Compound; Symmetry; System; Theory; Density of electronic states g(E) within roughly 0.4 eV on either side of the Fermi level [states/eV per atom]
zirconium titanium nitride ZrTiN; Pmmn; substitutional P on the N site, substituted fraction x = 1/8; LDA; 0.695